Simulation summary

* Ga2O3 (Pbcn): DFT-r2SCAN D_calc 6.63 g cm⁻³, formation energy with respect to competing phases 77 meV atom⁻¹, E_coh per atom 4.85 eV atom⁻¹; vs expt.: Ga2O3 (alpha, R-3c): density = 6.44 g/cm³; Ga2O3 (β, monoclinic, C2/m): cohesive energy = 4.9031 eV per atom (0 K)